First-principles data

Compound, Space group, Theory, Result
Ti2GaN, No. 194, r2SCAN, redness minus yellowness (a* − b*) -5.6
Ga7AlAs8, F-43m, "derived from AMSET without the carriers' screening of phonons (r2SCAN's bands fitted to HSE06's, with spin-orbit coupling), and from the phonons' Boltzmann equation (r2SCAN)", peak p-type ZT at 600 K with the lattice thermal conductivity scaled from 300 K 0.127